Q: What does r2SCAN give for a Ga-on-Ru substitution in orthorhombic ruthenium diboride (site fraction 1/8)?
A: The density of states within about 0.4 eV of the Fermi level is 0.257 states/eV per atom.

Q: What does AM05 give for PdNb₂ (P4/nmm)?
A: The density of states within about 0.4 eV of the Fermi level is 0.846 states/eV per atom.

Task: estimate the HLE16 result for neutral Cd on the Mg site in ZnCd₃Mg₂Te₆ (P4̄m2) (periodic cell with 24 atoms).
Answer: calculated widest gap near the Fermi level 1.986 eV and calculated gap between filled and empty levels 1.986 eV

As measured, CdTe (F-43m) has an electron affinity of 4.4 eV (approximate value).
Task: estimate the PBEsol result for the hexagonal cadmium telluride(101̄0) surface (film 15.8 angstroms in thickness).
Answer: electron affinity 4.12 eV